D023 titanium trialuminide [I4/mmm]; r2SCAN; nearest neighbours (Al–Al): 2.74 Å; nearest neighbours (Ti–Al): 2.74 Å
monoclinic Al1 H2 O10 P3 [P2_1/c]; r2SCAN; elastic constant (C46): -7.3 GPa
orthorhombic Ba1 C2 N4 Zn1 [Pbca]; r2SCAN; electron density of states mass: 1.1 m_e; effective density of conduction states at 300 K: 2.7e+19 per cm³; distance to the next conduction band: 0.05 eV; hole mass: 5.4 m_e; hole density of states mass: 6.7 m_e; effective density of valence states at 300 K: 4.3e+20 per cm³
LaIn2Pb [P4/mmm]; r2SCAN; mean Bader charge (La): 1.28 e; mean Bader charge (In): -0.35 e; mean Bader charge (Pb): -0.59 e
orthorhombic ordered W0.5Mo0.5 [Cmme]; r2SCAN; elastic constant (C11): 525 GPa; elastic constant (C12): 183 GPa; elastic constant (C13): 181 GPa; elastic constant (C22): 483 GPa; elastic constant (C23): 224 GPa; elastic constant (C33): 480 GPa
rhombohedral S1 Sc8 Si3 Te4 [R-3m]; r2SCAN; plasma frequency: 3.10 eV; rms Fermi velocity: 4.93 ×10⁵ m/s; resistivity times mean free path: 26.4 ×10⁻¹⁶ Ω m²; lowest plasma frequency: 2.46 eV; highest plasma frequency: 3.37 eV; resistivity times mean free path along best axis: 22.8 ×10⁻¹⁶ Ω m²
monoclinic Br3 Nb1 Se1 [P2/c]; r2SCAN+rVV10; calculated band gap: 0.96 eV
monoclinic Bi2 S4 Zn1 [C2/m]; r2SCAN; mean Bader charge (Bi): 1.36 e; mean Bader charge (Zn): 1.01 e; mean Bader charge (S): -0.93 e
CaMg2(PO4)2 [P-3]; HSE06; calculated band gap: 6.82 eV
rhombohedral magnesium aluminium oxide [R3m]; r2SCAN; bulk over shear modulus: 1.84; longitudinal sound speed: 9.81 km/s; transverse sound speed: 5.51 km/s; mean sound speed: 6.13 km/s; Debye temperature: 864 K; minimum lattice thermal conductivity: 2.6 W/(m K); vs expt.: MgAl2O4 (Fd-3m): Debye temperature 862 K (300 K, from elastic constants); MgAl2O4 (spinel, Fd-3m): longitudinal speed of sound 9.94 km/s, transverse speed of sound 5.65 km/s
monoclinic (C6H8N4)Cl2 [C2/m]; r2SCAN+rVV10 shifted to the HSE06 gap; refractive index at long wavelengths: 1.79; electronic permittivity: 3.21; refractive index at 589 nm: 1.86; birefringence at long wavelengths: 0.498; birefringence at 589 nm: 0.620; Abbe number: 13
rhombohedral Ca5 Mn8 O13 [R3m]; r2SCAN+U; elastic constant (C11): 243 GPa; elastic constant (C12): 105 GPa; elastic constant (C13): 87.2 GPa; elastic constant (C33): 235 GPa; elastic constant (C44): 65.2 GPa; elastic constant (C14): 13.6 GPa
tetragonal Fe3 Pt2 Rh1 [P4/mmm]; r2SCAN; mean Bader charge (Fe): 0.76 e; mean Bader charge (Rh): -0.66 e; mean Bader charge (Pt): -0.81 e
monoclinic O12 Te3 W1 [P2]; HSE06; calculated least direct gap: 3.58 eV; calculated band gap with spin-orbit coupling: 3.52 eV; calculated least direct gap with spin-orbit coupling: 3.58 eV
monoclinic Br1 F3 Hg2 [C2/m]; r2SCAN+rVV10; formation energy: -1.37 eV/atom
orthorhombic Al1 Fe1 Zr1 [Amm2]; r2SCAN; mean Bader basin volume (Zr): 15.7 Å³; mean Bader basin volume (Fe): 17.8 Å³; mean Bader basin volume (Al): 15.0 Å³
rhombohedral Na8 O18 Si6 Sn1 [R-3m]; r2SCAN; volume: 12.0 Å³/atom
orthorhombic In7 Mg5 Sr1 [Imm2]; r2SCAN; formation energy: -0.22 eV/atom
orthorhombic Cu2 Ge1 Mn1 S2 Te2 [Fmm2]; r2SCAN; volume: 23.0 Å³/atom
monoclinic Ir2 La3 Y1 [C2/m]; r2SCAN; calculated band gap: 0.00 eV
monoclinic Fe2 Pd3 Pt4 [C2/m]; r2SCAN; mean Bader charge (Fe): 0.96 e; mean Bader charge (Pd): -0.08 e; mean Bader charge (Pt): -0.42 e
Ti2MnAg [P4/mmm]; r2SCAN; calculated band gap: 0.00 eV
K2PuBr4Cl2 [C2/m]; r2SCAN+rVV10; site moments (Pu): 3.89 μB; site moments (Br): -0.03 μB
Ac3ScRh2O9 [P-3m1]; r2SCAN; energy above hull: 32 meV/atom; cohesive energy: 6.22 eV/atom; density: 9.08 g/cm³; formation energy with spin-orbit coupling: -2.809 eV/atom